Computed values

ZrPtSe4 [P2/c, No. 13]; PBE+D3(BJ); computed smallest direct gap 0.436 eV
cuprite Cu2O, +0.75% uniaxial strain along [001]; HSEsol; computed smallest direct gap 1.894 eV; vs observed: unstrained Cu2O (Pn-3m): band gap 2.02 eV
W4S7Se [Pm, No. 6], +0.5% uniaxial strain along [010]; DFT (r2SCAN); computed smallest direct gap 1.527 eV
HgIn2As2Br2 [C2]; HSE06@PBE; computed smallest direct gap 1.968 eV
MgCd2ZnO4 [Pm, No. 6], -1.6% biaxial strain in the (100) plane; PBE+D4; computed smallest direct gap 0.496 eV
HgCdSe2 [P3m1, No. 156], on the lattice of HgMgSe2; HSEsol; computed smallest direct gap 0.580 eV
Sc2SeTe2, nanosheet; HSEsol; computed smallest direct gap 1.623 eV
trigonal Mg3As2, -2% biaxial strain in the (10-10) plane; HSE06@PBE; computed smallest direct gap 1.661 eV; vs observed: unstrained Mg3As2 (cubic, Ia-3): band gap 2.6 eV